{"compound": "Se₂Te₂TiZr", "space_group": "P3m1", "system": "neutral tellurium vacancy (next to 3 Zr), 24-atom host supercell", "method": "TASK", "density of states within about 0.4 eV of the Fermi level [states/eV per atom]": 0.443}
{"compound": "HfSi₂", "space_group": "C2/c", "system": "silicon-site niobium (next to 4 Hf and 4 Si), substitution level 1/20", "method": "GGA-PBEsol", "density of states within about 0.4 eV of the Fermi level [states/eV per atom]": 0.347}
{"compound": "AlMn₃Nb₂", "space_group": "P6₃/mmc", "system": "niobium-site hafnium, substitution level 1/12", "method": "GGA-PBEsol", "density of states within about 0.4 eV of the Fermi level [states/eV per atom]": 1.170, "spin polarisation near the Fermi level [%]": 36.63, "net spin moment of the cell [μB]": 9.296, "largest spin moment on one atom [μB]": 0.743}
{"compound": "Zr6Ga2P", "space_group": "P-62m", "method": "AM05", "density of states within about 0.4 eV of the Fermi level [states/eV per atom]": 0.944}